First-principles data

formula, space group, system, functional, result
GaAl2PAs2, P3m1, at 2 GPa, HLE17, calculated electronic band gap 1.9 eV
HfV3CN3, Amm2, on the lattice of HfNb3CN3, r²SCAN, calculated electronic band gap 0.0 eV
Ti2NbV2Fe, C2/m, -, PBEsol, volume 15 Å^3/atom
Ga5AlSb6, P3m1, -, DD-r2SCANH, calculated Eg (direct) 0.761 eV
ordered LaYP0.5Sb0.5Bi, P2/m, "+2.4% biaxial strain in the (100) plane, other dimensions held", HSE06, electronic DOS in a window of about ±0.2 eV centered on the Fermi energy 0.083 states/eV per atom; E_strained − E_unstrained 15.03 meV/atom; average of the two in-plane principal stresses (tension taken as positive) 3.049 GPa
MgIn2S2Te2, C2, -, r²SCAN, crystallographic density Dx 4.401 g/cm3; average nearest-neighbour interatomic distance 2.571 Å; lattice parameter along the a axis 8.425 Å; unit-cell parameter b 11.64 Å; unit-cell edge length c 6.003 Å; lattice angle β of the conventional cell 132.7 degrees
ordered InAs0.4Sb0.6, Imm2, -, PET-OMat-S (machine-learned potential), volume 34 Å^3/atom
SiGe, P21, -1% uniaxial strain along [100], r²SCAN, softest optical mode frequency at q = 0 (negative if unstable) 74.91 cm⁻¹; mean clamped-ion dielectric constant 21.39; directionally averaged long-wavelength refractive index 4.625